Formula & System & Method & Remark & Shortest non-bonded adsorbate H to surface In distance [Å] & Largest change in boron-hydrogen bond length on adsorption [Å] \\
\hline
B₂H₆-adsorbed hydroxylated bixbyite In₂O₃ (111) surface, 3.4 bridging OH groups/nm² & coverage 0.56 per nm², intact & r²SCAN+rVV10 & at best metastable, as a reacted form is lower in r2SCAN+rVV10 & 2.46 & 0.014 \\